Calculated properties

[r2SCAN+rVV10] a-SiC:H with 42 at.% H (modeled as Si₄₀C₄₄H₆₀), reaction Si-H + CH3OH → Si-OCH3 + H2 of one molecule with one Si-H bond, at one 1.49 Å bond picked as typical, with the attacked Si bonded to 1 H and 3 C, and the leaving H to 1 Si, at the transition state (remark: the glass is a bond-switching model): imaginary wavenumber with the rest of the glass held still = 1082 cm-1, distance from the attacked Si to the leaving H = 1.76 Å, distance from the attacked Si to the molecule's O = 1.88 Å, distance from the molecule's O to the transferred H = 1.11 Å, distance from the leaving H to the transferred H = 1.11 Å
[PBEsol on r2SCAN geometries] AuAl₂ [#225], solute Zr atoms, rich limits from the elemental reference phases or the onset of spontaneous vacancy formation, neglecting secondary compound phases (remark: the same calculation in r2SCAN missed its lab check): equilibrium activation energy of diffusion by Al vacancies, from its most stable site (Au-rich) = 1.90 eV, equilibrium activation energy of diffusion by Al vacancies, from its most stable site (Al-rich) = 2.58 eV
[optB88-vdW//rev-vdW-DF2] ring cleavage of surface-bound cyclo[CCCHCH(O)CH] to give the open-chain species CHCCCHCHO* on Rh(100) (remark: the same calculation in rev-vdW-DF2 missed its lab check): activation barrier from the adsorbed reactant = 1.11 eV
[binary-encounter-Bethe (BEB) theory on G0W0 levels//ωB97X-D3(BJ)] gaseous V(O)H, name: hydridooxovanadium (remark: not checked against measurements): electron-impact ionization rate coefficient (Maxwellian electrons, kT = 2 eV) = 2.7e-16 m³/s, electron-impact ionization rate coefficient (Maxwellian electrons, kT = 3 eV) = 1.9e-15 m³/s, electron-impact ionization rate coefficient (Maxwellian electrons, kT = 5 eV) = 1.1e-14 m³/s, electron-impact ionization rate coefficient (Maxwellian electrons, kT = 10 eV) = 4.9e-14 m³/s